hybrid DFT (HSE06) gives Ca4CdO5 (space group I4/m) a net magnetic moment μ of 0.00 μB/atom.
DFT (r2SCAN) gives the (103) surface of W4Mo (space group I4/mmm) a surface formation energy of 3.76 J m-2.
r2SCAN+rVV10 predicts that KNaZn2H2Te2 (space group P21/m) has a modulus of rigidity (G) of 11 GPa and a modulus of elasticity in tension of 26 GPa.
DFT (r2SCAN) predicts that MnFeCo2 (space group P4/mmm) has a ρ of 8.27 g/cm³, an energy relative to competing phases of 15 meV/atom, a cohesive energy (E_coh) of 4.54 eV per atom and a DOS at the Fermi level of 0.32 per eV per atom.